| Crystal | Symmetry | System | Theory | Remark | Result |
|---|---|---|---|---|---|
| Ru3CoAl4 | P4/mmm | - | rVV10 | - | density of electronic states g(E) within roughly 0.4 eV on either side of the Fermi level 0.702 states/eV per atom |
| Zr2TiS6 | - | two-dimensional structure | LDA | - | electron affinity (EA) 5.82 eV |
| Mg2HgSe3 | Cc | (010) surface plane, t_film = 19.1 Å | MVS | - | calculated direct band gap 2.709 eV |
| Ta3NbC4 | Pm-3m | - | LDA | doubtful: it includes the strain energy of another functional's geometry | E_form -0.66 eV per atom |
| ScPd2AgGa2 | P-3m1 | - | HSE | - | density of electronic states g(E) within roughly 0.2 eV on either side of the Fermi level 0.331 states/eV per atom |
| ScIrCoB2 | I-4m2 | neutral Ir vacancy, 25-atom cell, from the pure elements | r²SCAN | - | formation enthalpy 3.47 eV |
| SrZn2Al5 | Immm | (010) surface, 14.6 Å film | r²SCAN+SOC | - | work function 4.00 eV |
| dititanium nitride | P-31m | (11-20) surface plane, t_film = 10.2 Å | r²SCAN+D3(BJ) | - | E_surf 3.24 J/m2 |